Task: estimate the r2SCAN result for Mg3MnN3 (space group Cmcm).
Answer: formation energy -0.8 eV per atom

Task: estimate the r2SCAN result for CrRuGa (space group I4mm).
Answer: formation energy -0.2 eV per atom

Task: estimate the r2SCAN result for ZrPd12Bi3 (space group P4/mmm).
Answer: formation energy -0.4 eV per atom

Task: estimate the r2SCAN result for Ca2Cu3ZnGa4 (space group P-4m2).
Answer: formation energy -0.4 eV per atom

Q: What does r²SCAN+rVV10 give for SrLa2Se3 (space group Immm)?
A: The formation energy is -2.3 eV per atom.

Q: What does r²SCAN+U give for K3Np2O5F2 (space group Cmcm)?
A: The formation energy is -3.1 eV per atom.

Q: What does r²SCAN+rVV10 give for Tl2Ge2Se5 (space group C2/c)?
A: The formation energy is -0.4 eV per atom.

Task: estimate the r2SCAN result for Y4RuCu (space group C2/c).
Answer: formation energy -0.2 eV per atom